When the (112) CuZn surface (P4/nmm) is calculated with RPBE (remark: relaxed again to a volume 9% larger than its try's), the RPBE adsorption energy of H is -0.14 eV, the CH3 adsorption energy (RPBE) is 1.29 eV and the E_ads(H) − E_ads(CH3) (RPBE) is -1.43 eV.
We ran r2SCAN meta-GGA on TlTi6S8 (P-3) and found that its crystallographic density Dx is 4.64 g/cc, its formation energy with respect to competing phases is 0 meV per atom, its cohesive energy Ec is 5.14 eV/atom and its total DOS at the Fermi energy is 0.40 per eV per atom.
We ran PBEsol on GaN: GaN with 1 C, 1 Mg and 1 H added, and 2 Ga removed, in charge state +1, structure 7984ea and found that its energy change from the start is -2.05 eV.
When SrSn2Br6 (C2/m) is calculated with r2SCAN meta-GGA, the electron band mass is 0.63 m0.